{"formula": "ScIn3O6 (scandium indium oxide)", "sg": "R3", "xc": "SevenNet-l3i5 (machine-learned potential)", "bulk modulus B [GPa]": 156}
{"formula": "CuAu-type PtNi(110) surface", "case": "9.6 Å film", "xc": "MEAM (force field)", "surface energy σ [J/m2]": 2.18}